First-principles data

According to MACE-MPA-0 (machine-learned potential), KLuO2 (space group P63/mmc, No. 194) has an elastic tensor component C44 of 31.56 GPa, a Poisson's ratio (Voigt–Reuss–Hill average) of 0.253, a longitudinal wave velocity of the polycrystalline aggregate of 4.844 km s⁻¹, a vt (polycrystal) of 2.784 km s⁻¹ and a Debye temperature (elastic) of 369.1 K.
At the vdW-DF2 level, SnZnO2 (space group Pm, No. 6) shows a theoretical largest gap near EF of 1.405 eV and a theoretical E_LUMO − E_HOMO of 1.405 eV.
At the GGA-PBEsol level, a neutral copper monovacancy (11-fold site) in Ni2Cu7 (space group P-62m, No. 189) (27-atom supercell, Ni-rich conditions) shows a formation enthalpy of 1.0 eV.
According to MS0, Ag5In2Sn (space group Pmmm) has a near-Fermi-level density of states (DOS, window half-width ≈ 0.4 eV) of 0.325 states/eV per atom.
According to rVV10, a nanosheet of SnWMoS6 (space group Cm, No. 8) (2 monolayers) (remark: doubtful) has a CBM depth below vacuum of 5.4 eV.
According to r²SCAN, Au substituting for W in WO3 (space group P-421m) (25% Au) has an a-axis lattice constant of 7.562 angstrom, a length of lattice vector c of 3.915 angstrom, an average distance from the dopant site to its 6 nearest neighbors of 1.965 angstrom and a volumetric strain based on volume per atom of 0.337 %.
According to mBJ, SrZnO2 (space group Cmcm, No. 63) has an electron band mass of 0.42 m0.
According to r²SCAN, ScTa8 (space group I4/mmm, No. 139) has a ρ of 14.84 g/cm^3, an average nearest-neighbor distance ⟨dNN⟩ of 2.814 angstrom, an a-axis lattice constant of 10.01 angstrom, a length of lattice vector c of 3.334 angstrom and an average distance d_avg from Ta to the 8 nearest atoms of 2.879 angstrom.
According to r²SCAN+rVV10, a neutral tin-on-platinum antisite (site 2 of 3) in SnPt3S4Se4 (space group P3m1, No. 156) (36-atom supercell) has a theoretical largest gap near EF of 0.308 eV and a theoretical E_LUMO − E_HOMO of 0.308 eV.
According to HSE06, a (11-20)-oriented surface of CoNiCu3 (space group R3m, No. 160) (thickness t = 3.7 Å) has a magnetization M of 0.6 μB/atom.
At the r²SCAN level, Hf5TiC2N4 (space group C2/m, No. 12) shows a near-Fermi-level density of states (DOS, window half-width ≈ 0.4 eV) of 0.272 states/eV per atom.
At the vdW-DF-cx level, a (11-20)-oriented surface of Pb2CdSnTe4 (space group R3m, No. 160) (thickness t = 11.2 Å) shows an IP of 4.8 eV.
At the r²SCAN+D3(BJ) level, Hf2Sn2S5Se3 (space group Pm, No. 6) shows an a-axis lattice constant of 6.394 angstrom, a lattice parameter b of 3.696 angstrom, a length of lattice vector c of 12.24 angstrom and a lattice parameter β (conventional cell) of 90.56 deg.
At the GGA-PBEsol level, a (100)-oriented surface of FePdNi4 (space group C2/m, No. 12) (thickness t = 15.1 Å) shows an average nearest-neighbor distance ⟨dNN⟩ of 2.441 angstrom, a separation of the film's two opposite outermost atomic planes of 13.65 angstrom and a shortest nearest-neighbor distance of 2.360 angstrom.
According to GGA-PBEsol, a neutral interstitial boron atom in BaSi6 (space group Cmcm, No. 63) (28-atom supercell) (remark: doubtful: it relaxed to a cell whose proportions differ from the given one's by over 8%) has a near-Fermi-level density of states (DOS, window half-width ≈ 0.4 eV) of 0.321 states/eV per atom.
According to TASK, alpha-AgGaO2 (space group R-3m) has a theoretical largest gap near EF of 1.668 eV and a theoretical E_LUMO − E_HOMO of 1.668 eV. As measured, it has a band gap of 2.38 eV (α, delafossite).
According to HSE06, Ba3RhC3N3 (space group P63/m, No. 176) has a theoretical minimum direct energy gap of 1.541 eV.
According to GGA-PBEsol, lead incorporated on the indium sublattice in Ba2In2O5 (space group C2/c, No. 15) (on 1 of 8 sublattice sites) has a theoretical E_LUMO − E_HOMO of 0.000 eV.
At the SG4 level, a neutral O interstitial in Ca2La4As3N2 (space group I4/mmm) (33-atom cell) shows a near-Fermi-level density of states (DOS, window half-width ≈ 0.4 eV) of 0.148 states/eV per atom.
At the PET-OMat-S (machine-learned potential) level, a neutral carbon monovacancy in LaY2AlC (space group P4/mmm, No. 123) (40-atom supercell, referenced to the pure elements) shows a formation enthalpy of 0.9 eV.
At the GGA-PBEsol level, δ′-Ti2N (space group I41/amd, No. 141) shows a near-Fermi-level density of states (DOS, window half-width ≈ 0.2 eV) of 0.414 states/eV per atom.
At the GGA-PBEsol level, iron incorporated on the palladium sublattice in L12 Pd3Sn (space group Pm-3m, No. 221) (on 1 of 24 sublattice sites) (remark: doubtful) shows a substitution energy E_sub of 1.1 eV.
At the r²SCAN+D3(BJ)+SOC level, tellurium incorporated on the arsenic sublattice (site 2 of 5) in In2Ga2BAs5 (space group Cm, No. 8) (on 1 of 15 sublattice sites) (remark: doubtful: it includes the strain energy of another functional's geometry) shows a substitution energy E_sub of 1.1 eV.
At the r²SCAN+D3(BJ) level, a neutral interstitial hydrogen atom in WSTe (space group P-6m2, No. 187) (24-atom supercell) shows a largest displacement of a host atom of 0.043 angstrom.
At the GGA-PBEsol level, BaNi2Si (space group P63/mmc, No. 194) shows a frequency of the lowest Γ-point optical mode (negative values denote imaginary frequencies) of 35.88 cm^-1.
According to r²SCAN, a (11-20)-oriented surface of hexagonal NbSi2 (thickness t = 8.7 Å) has a near-Fermi-level density of states (DOS, window half-width ≈ 0.2 eV) of 0.322 states/eV per atom.
At the r²SCAN level, AgInSe2 (space group R-3m, No. 166) shows an a-axis lattice constant of 3.965 angstrom and a length of lattice vector c of 19.88 angstrom. Experimentally, AgInSe2 (R-3m) has a = 3.947, c = 19.884 Å (α-NaFeO2 type, 300 K, metastable high-pressure phase at 1 bar).
According to SOGGA, a nanosheet of MnS6F2 (space group C2/m, No. 12) (1 monolayer) (remark: not the ground state) has a CBM depth below vacuum of 4.0 eV.
According to r²SCAN, a (110)-oriented surface of CrPt5 (space group P4/mmm, No. 123) (thickness t = 7.7 Å) has a work function of 5.3 eV.
At the r²SCAN level, Ru substituting for Co (4-fold site) in YCo2P2 (space group P4/nmm) (1 in 16) (remark: doubtful) shows an a-axis lattice constant of 3.911 angstrom, a length of lattice vector c of 9.031 angstrom, an average distance from the dopant site to its 4 nearest neighbors of 2.359 angstrom and a volumetric strain based on volume per atom of 0.507 %.
At the LDA+U level, the (001) surface of KMnO4 (space group Pnma) (11.1 Å film) shows a CBM depth below vacuum of 5.5 eV.
According to GGA-PBEsol, tungsten incorporated on the vanadium sublattice in FeVO4 (space group I-4m2, No. 119) (on 1 of 4 sublattice sites) has an a-axis lattice constant of 5.836 angstrom, a length of lattice vector c of 8.211 angstrom, an average distance from the dopant site to its 4 nearest neighbors of 1.778 angstrom and a volumetric strain based on volume per atom of 3.084 %.